DFT results

- Pb₂NiTeO₆ (R-3): r²SCAN+U density 9.09 g/cm³
- MnCoNiGe (F-43m), transition: Curie: PBE force theorem, mean field mean-field Curie temperature by the force theorem 745 K
- VMoO5 (P4/n): r²SCAN+U density 4.10 g/cm³, energy above competing phases -27 meV/atom
- NaPd₂P₂ (I4/mmm): r2SCAN formation energy -0.6 eV/atom
- Li₄NF (I4₁/a): DD-RSH-CAM calculated excess of the least direct gap over the band gap by DD-RSH-CAM 0.14 eV
- CsLuBiF₇ (Imma): HSE06 calculated least direct gap 6.48 eV
- SrLa₂Ga₂O₇ (I4/mmm): DD-r²SCANH with spin-orbit coupling excess of the least direct gap over the band gap by DD-r2SCANH 0.25 eV
- ZnPt(CN)₂ (Cmcm): r2SCAN volume 16 Å³/atom
- NaNiMn₂O₆ (Cm): PBE volume 12 Å³/atom
- SrCa₂F₆ (Immm): evGW0 from PBE least direct gap by evGW0 11.69 eV
- zircon-type lutetium phosphate: HSE06 calculated least direct gap 8.10 eV; vs lab value: band gap = 8.3 eV
- Li₅Fe₆P₆ (Cmm2): r2SCAN largest atomic moment 2.42 μB, magnetisation 0.00 T, size of the spin polarisation at Fermi level 0.0 %